Q: What does r2SCAN on PBEsol geometries give for anti-site disordering in cobalt monosilicide (P2₁3) (S = 0.75, where S = 1 is full order and S = 0 a random alloy, magnetic moments started ferromagnetic) (remark: this functional tends to overestimate metals' moments)?
A: The N(EF) is 0.40 states/(eV atom) and the energy per atom relative to the perfect crystal is 0.245 eV/atom.

Task: estimate the PBEsol on rescaled r2SCAN geometries result for a free-standing 0.64 nm thick (110) film of AuAl2 (Fm-3m) (3 atomic layers).
Answer: N(EF) 0.416 states/(eV atom)

Q: What does LDA on PBEsol geometries give for the amorphous phase of Ru₇₂Ta₁₈C₁₀ (melt-and-quench method) (remark: a learned potential made the glass)?
A: The electronic density of states at the Fermi energy is 0.81 states/(eV atom).

Task: estimate the PBEsol result for randomly placed V atoms on Mo sites in Mo (Im-3m) (25.0 per 100 lattice sites).
Answer: N(EF) 0.52 states/(eV atom)

Q: What does RPBE on rescaled r2SCAN geometries give for a freestanding 0.21-nm-thick (112̄0)-oriented thin film of Al3 Ir1 (P6₃/mmc) (number of atomic layers N = 1) (remark: partly reconstructed from the ideal cut)?
A: The N(EF) is 0.717 states/(eV atom).

Task: estimate the PBEsol + non-self-consistent spin-orbit coupling on rescaled r2SCAN geometries result for a free-standing [100] NW (diameter 1.15 nm) of zirconium trialuminide (I4/mmm) (D0₂₃ structure, repeat unit Al₁₈Zr₆ (24 atoms)) (remark: functionals differ widely on its moments).
Answer: N(EF) 0.814 states/(eV atom)

Task: estimate the LDA on PBEsol geometries result for the amorphous phase of Cu₂Al₃ (melt-and-quench method) (remark: a learned potential made the glass).
Answer: electronic density of states at the Fermi energy 0.31 states/(eV atom) and excess energy relative to crystalline P3̄m1 0.091 eV/atom

Q: What does LDA on PBEsol geometries give for Sn randomly substituted for Si in nickel monosilicide (Pnma) (6% of Si sites, equivalent to 3.1 per 100 total lattice sites)?
A: The N(EF) is 0.27 states/(eV atom).

Task: estimate the RPBE on rescaled r2SCAN geometries result for a free-standing [110] NW (diameter 1.21 nm) of Al1 Os1 (Pm3̄m) (wire stoichiometry Al₁₈Os₁₈, 36 atoms in the 1D unit cell) (remark: functionals differ widely on its moments).
Answer: N(EF) 0.799 states/(eV atom)

Q: What does LDA on PBEsol geometries give for the amorphous phase of Ti₃₆Al₅₄N₁₀ (melt-and-quench method) (remark: a learned potential made the glass)?
A: The electronic density of states at the Fermi energy is 0.64 states/(eV atom).

Q: What does PBEsol give for Sb randomly substituted for Cu in copper (Fm3̄m) (c = 2.9/100 per lattice site)?
A: The N(EF) is 0.30 states/(eV atom).

Task: estimate the PBEsol on rescaled r2SCAN geometries result for a freestanding 3.11-nm-thick (111)-oriented thin film of iridium (Fm3̄m) (slab of 14 atomic layers, ordered N adlayer (7.8 atoms/nm²) on the top surface).
Answer: Fermi-level DOS normalized per conductor atom 0.956 states/(eV atom)